{"compound": "Ba5RhSb2", "space_group": "Pbam", "method": "r²SCAN+rVV10", "magnetic moment [Bohr magnetons per atom]": 0.00}
{"compound": "Ga₁₂Ni₆Sr", "space_group": "R3̄m, #166", "method": "DFT (r2SCAN)", "product of resistivity and electron mean free path along the least favourable axis [×10⁻¹⁶ Ω m²]": 42.1}
{"compound": "Cu₄TeSeS₂", "space_group": "I4̄, #82", "method": "DFT (r2SCAN)", "elastic modulus c16 [GPa]": 0.8}
{"compound": "Er₂PmK₃Te₆", "space_group": "C2/m, #12", "method": "hybrid DFT (HSE06)", "remark": "4f levels left out", "computed VBM–CBM gap [eV]": 1.91}
{"compound": "Au₂CoZr₆", "space_group": "P6̄2m, #189", "method": "DFT (r2SCAN)", "C_abs/V of a small sphere in water (400–700 nm) [μm²/μm³]": 15, "C_abs/V of a small sphere in water (700–1350 nm) [μm²/μm³]": 4.9}
{"compound": "Al₈Cu₄Tm", "space_group": "I4/mmm, #139", "method": "DFT (r2SCAN)", "DOS at the Fermi level [per eV per atom]": 0.25}
{"compound": "Fe₂LaSr₂O₇", "space_group": "I4/mmm, #139", "method": "DFT (r2SCAN)", "average iron spin moment with its induced spin polarisation included [Bohr magnetons]": 4.33}
{"compound": "Ba5Pd2", "space_group": "C2/c", "method": "DFT (r2SCAN)", "shortest Ba–Pd bond length [Å]": 3.19}
{"compound": "La2Pd6Sb", "space_group": "C2/m", "method": "DFT (r2SCAN)", "Sb 5s electron count per atom (filled states)": 1.5, "DOS-weighted average of E − E_F over occupied Sb 5s states [eV]": -10.29, "Sb 5p electron count per atom (filled states)": 3.4, "DOS-weighted average of E − E_F over occupied Sb 5p states [eV]": -3.81}
{"compound": "Sn₂PtCs", "space_group": "Cmcm, #63", "method": "DFT (r2SCAN)", "bare Drude plasma energy [eV]": 3.27, "lowest principal unscreened plasma frequency [eV]": 1.55, "first (lowest) plasmon energy [eV]": 9.40, "opaque-surface solar absorptance α_sol [%]": 55, "VLT (10 nm film) [%]": 43, "width of the photon-energy range with hyperbolic dispersion [eV]": 0.00}
{"compound": "YCrRh4Ga2", "space_group": "P4/mmm", "method": "DFT (r2SCAN)", "computed VBM–CBM gap [eV]": 0.00}
{"compound": "Ga₄ZnCu₃La₂", "space_group": "P4̄m2, #115", "method": "DFT (r2SCAN)", "Drude plasma frequency [eV]": 4.82, "rms Fermi velocity ⟨v_F²⟩^(1/2) [×10⁵ m/s]": 5.87, "ρλ [×10⁻¹⁶ Ω m²]": 13.1, "min. plasma freq. [eV]": 4.08, "largest intraband plasma frequency [eV]": 5.15, "ρλ product along the best axis [×10⁻¹⁶ Ω m²]": 11.6}
{"compound": "Zn₅CuTi₂", "space_group": "I4/mmm, #139", "method": "DFT (r2SCAN)", "atomic volume [Å³ per atom]": 14.2}
{"compound": "HfZrCu2Ge4", "space_group": "P4mm", "method": "DFT (r2SCAN)", "electric field gradient V_zz at Hf [×10²¹ V/m²]": -1.97, "EFG asymmetry parameter η at the Hf site": 0.00, "magnitude of e²qQ/h at the Hf site [MHz]": 160, "position of the highest-frequency peak in the hafnium NQR spectrum [MHz]": 34.3, "electric field gradient V_zz at Zr [×10²¹ V/m²]": 0.19, "EFG asymmetry parameter η at the Zr site": 0.00}
{"compound": "Np₂InK₃S₆", "space_group": "C2/m, #12", "method": "r²SCAN+rVV10", "conduction-band effective mass [m_0]": 0.33}
{"compound": "Y2VGa6", "space_group": "P-3m1", "method": "DFT (r2SCAN)", "magnetic moment [Bohr magnetons per atom]": 0.00}
{"compound": "Y4TiO4Se4", "space_group": "C2/m", "method": "DFT (r2SCAN)", "compression modulus [GPa]": 81}
{"compound": "NpAgCsSe₃", "space_group": "Cmcm, #63", "method": "r²SCAN+rVV10 shifted to the HSE06 gap", "computed energy difference ΔE (absorption onset minus band gap) [eV]": 0.21, "threshold energy for direct absorption of 10 per micrometer [eV]": 2.10, "photovoltaic efficiency limit of a 0.5 μm film from direct optical transitions [%]": 23.3}
{"compound": "Ba2MnB6O12", "space_group": "R-3", "method": "r²SCAN+U", "O 2p electron count per atom (filled states)": 5.0, "VBM-referenced center of mass of the occupied O 2p partial DOS [eV]": -4.48}
{"compound": "Rh₆B₂P", "space_group": "C2/m, #12", "method": "DFT (r2SCAN)", "elastic modulus c44 [GPa]": 94.5, "elastic modulus c55 [GPa]": 131, "elastic modulus c66 [GPa]": 116, "elastic modulus c15 [GPa]": 53.9, "elastic modulus c25 [GPa]": -39.2, "elastic modulus c35 [GPa]": -2.7}
{"compound": "PaFr₂I₆", "space_group": "Fm3̄m, #225", "method": "r²SCAN+rVV10", "average Bader volume per Fr atom [Å^3]": 46.4, "average Bader volume per Pa atom [Å^3]": 22.0, "average Bader volume per I atom [Å^3]": 51.5}
{"compound": "ZrLiCsBr₆", "space_group": "P3̄1c, #163", "method": "r²SCAN+rVV10 shifted to the HSE06 gap", "threshold energy for direct absorption of 1 per micrometer [eV]": 4.11, "computed energy difference ΔE (absorption onset minus band gap) [eV]": 0.01, "threshold energy for direct absorption of 10 per micrometer [eV]": 4.19, "direct-transition absorption coefficient α(589 nm) [per μm]": 0.00, "photovoltaic efficiency limit of a 0.5 μm film from direct optical transitions [%]": 0.0}
{"compound": "La₆P₅S", "space_group": "C2/m, #12", "method": "r²SCAN+rVV10", "electric field gradient V_zz at S [×10²¹ V/m²]": 0.03}
{"compound": "Sn₂Ni₅Ba", "space_group": "Immm, #71", "method": "DFT (r2SCAN)", "average Bader volume per Ba atom [Å^3]": 23.4, "average Bader volume per Ni atom [Å^3]": 14.6, "average Bader volume per Sn atom [Å^3]": 21.5}